DFT results

r²SCAN+rVV10 run on clean AlN(10-10) surface, Hf atom (bonded to 4 Cl, and to 2 N of the surface) of intact adsorbed HfCl4, adsorption density 1.08 nm⁻² finished: shortest bond length Hf-Cl = 2.60 Å, longest bond length Hf-Cl = 2.65 Å, bond length Hf-N (to the surface) = 2.08 Å, height above the adsorbate-free surface's top heavy atom = 1.5 Å
r²SCAN+rVV10 run on GaAs(110) slab with each top Ga terminated by a single OH and each top As by a single H, Hf atom (in Cl3Hf; bonded to 3 Cl, and to 2 O of the surface) of the adsorbed product of the step O-H* + HfCl4 → O-HfCl3* + HCl, adsorption density 0.74 nm⁻² (remark: the surface is metastable, as it has a lower form; the product may have lower forms) finished: shortest bond length Hf-Cl = 2.36 Å, longest bond length Hf-Cl = 2.43 Å, shortest bond length Hf-O (to the surface) = 1.89 Å, longest bond length Hf-O (to the surface) = 2.25 Å, height above the adsorbate-free surface's top heavy atom = 1.4 Å
r²SCAN+rVV10 run on Mo(110), with half a layer of O in threefold hollows (2×1), Hf atom (in Cl3Hf; bonded to 3 Cl, and to 2 O of the surface) of reacted HfCl4 (split into Cl3Hf (on Mo and O) and Cl (on Mo)), coverage 0.89 per nm² (remark: other products may be lower) finished: shortest bond length Hf-Cl = 2.33 Å, longest bond length Hf-Cl = 2.51 Å, shortest bond length Hf-O (to the surface) = 2.00 Å, longest bond length Hf-O (to the surface) = 2.03 Å, height above the adsorbate-free surface's top heavy atom = 1.4 Å
r²SCAN+rVV10 run on fluorinated monoclinic HfO2(-111) with a surface F density of 18.3 × 10¹⁴ cm⁻², Hf atom (bonded to 4 Cl, and to 2 F of the surface) of intact adsorbed HfCl4, adsorption density 0.76 nm⁻² (remark: the surface is metastable, as it has a lower form; partly dissociated, with a bond stretched by over 18%; a bond of the surface opens) finished: shortest bond length Hf-Cl = 2.30 Å, longest bond length Hf-Cl = 2.72 Å, shortest bond length Hf-F (to the surface) = 2.11 Å, longest bond length Hf-F (to the surface) = 2.34 Å, height above the adsorbate-free surface's top heavy atom = 1.5 Å
r²SCAN+rVV10 run on dried non-crystalline SiO2 with strained, surface-exposed Si and free OH at an areal density of 1.4 nm⁻², Hf atom (in Cl3Hf; bonded to 3 Cl, and to O of the surface) of reacted HfCl4 (split into Cl3Hf (on O) and Cl (on Si)), adsorption density 0.69 nm⁻² (remark: one small patch, and a learned potential made the glass; the surface is metastable, as it has a lower form; other products may be lower) finished: shortest bond length Hf-Cl = 2.31 Å, longest bond length Hf-Cl = 2.32 Å, bond length Hf-O (to the surface) = 1.90 Å, height above the adsorbate-free surface's top heavy atom = 0.9 Å
r²SCAN+rVV10 run on bare alpha-Al2O3 (0001), Hf atom (in Cl3Hf; bonded to 3 Cl, and to 3 O of the surface) of the adsorbed product of the step HfCl4 → HfCl3* + Cl*, adsorption density 0.73 nm⁻² (remark: the product may have lower forms) finished: shortest bond length Hf-Cl = 2.32 Å, longest bond length Hf-Cl = 2.67 Å, shortest bond length Hf-O (to the surface) = 2.01 Å, longest bond length Hf-O (to the surface) = 2.20 Å, height above the adsorbate-free surface's top heavy atom = 1.4 Å
r²SCAN+rVV10 run on clean CoSi2(111) surface with Si–Co–Si trilayer termination, Hf atom (in Cl3Hf; bonded to 3 Cl, and to 4 Si and 3 Co of the surface) of reacted HfCl4 (split into Cl3Hf (on Co and Si) and Cl (on Co and Si)), adsorption density 0.91 nm⁻² (remark: other products may be lower) finished: shortest bond length Hf-Cl = 2.33 Å, longest bond length Hf-Cl = 2.51 Å, shortest bond length Hf-Si (to the surface) = 2.68 Å, longest bond length Hf-Si (to the surface) = 3.05 Å, shortest bond length Hf-Co (to the surface) = 2.93 Å, longest bond length Hf-Co (to the surface) = 3.14 Å